Computed values

* tetragonal Ba₂CuO₄ (space group I4/mmm): DFT (PBEsol) ΔE_f -1.82 eV atom⁻¹
* trigonal MgYAl₄ (space group P3̄m1): vdW-DF3-opt2 (remark: doubtful: it includes the strain energy of another functional's geometry) ΔE_f -0.29 eV atom⁻¹
* RuRh4Al5 (space group P4/mmm): WC (remark: doubtful: it includes the strain energy of another functional's geometry) ΔE_f -1.02 eV atom⁻¹
* Bi4As2Se3S (space group Cm): DFT-LDA (remark: doubtful: it includes the strain energy of another functional's geometry) ΔE_f -0.20 eV atom⁻¹
* hexagonal ZrPtGa (space group P6₃/mmc): PET-OMat-S (machine-learned potential) ΔE_f -0.92 eV atom⁻¹
* HfLiZn (space group P-6m2): r2SCAN meta-GGA ΔE_f 0.04 eV atom⁻¹
* tetragonal KAgSe (space group P4/nmm): SG4 ΔE_f -0.62 eV atom⁻¹
* Mg2NbAg3 (space group P4/mmm): r2SCAN+SOC ΔE_f 0.01 eV atom⁻¹
* monoclinic MgSiO₃ (magnesium metasilicate) (space group P2₁/m): DFT-LDA ΔE_f -3.11 eV atom⁻¹ [observed: MgSiO3 (enstatite, Pbca): formation enthalpy -1545.6 kJ/mol (298.15 K)]
* tetragonal Ca₃STe₂ (space group I4/mmm): PET-MAD-S 1.6 (machine-learned potential) ΔE_f -2.06 eV atom⁻¹
* trigonal Hg₃Zn₃S₂Te₄ (space group P3m1): r2SCAN meta-GGA ΔE_f -0.37 eV atom⁻¹
* triclinic Al₄SeS₃Cl₄ (space group P1): revTPSS (remark: doubtful: it includes the strain energy of another functional's geometry) ΔE_f -1.26 eV atom⁻¹
* orthorhombic CuBSSe (space group I2₁2₁2₁): SG4 (remark: doubtful: it includes the strain energy of another functional's geometry) ΔE_f -0.24 eV atom⁻¹
* tetragonal NaSmO₂ (space group I4₁/amd): DFT (PBEsol) ΔE_f -2.58 eV atom⁻¹
* tetragonal CsAgCl₂: WC (remark: doubtful: it includes the strain energy of another functional's geometry) ΔE_f -1.24 eV atom⁻¹
* hexagonal Ti₄AlO₂S (space group P6̄m2): r2SCAN meta-GGA ΔE_f -1.76 eV atom⁻¹
* cubic BaPt₄Mg (space group F4̄3m): rSCAN (remark: doubtful: it includes the strain energy of another functional's geometry) ΔE_f -0.63 eV atom⁻¹
* orthorhombic MgZn₃S₃Te (space group Pmn2₁): DFT (PBEsol) ΔE_f -0.83 eV atom⁻¹
* LuHTeSe (space group Pm): r2SCAN meta-GGA (remark: doubtful: it includes the strain energy of another functional's geometry) ΔE_f -1.07 eV atom⁻¹
* tetragonal ScZrIn₆ (space group P4/mmm): DFT-LDA ΔE_f -0.35 eV atom⁻¹
* orthorhombic Nb₂WTiSi₄ (space group Pmm2): HSE06 hybrid DFT ΔE_f -0.34 eV atom⁻¹
* tetragonal TiNiPd₂ (space group P4/mmm): optB86b-vdW ΔE_f -0.57 eV atom⁻¹
* CuGa2AsS2 (space group I-4m2): rSCAN (remark: doubtful: it includes the strain energy of another functional's geometry) ΔE_f -0.60 eV atom⁻¹
* orthorhombic V₂Ag₅Au₃ (space group Amm2): BEEF-vdW ΔE_f 0.15 eV atom⁻¹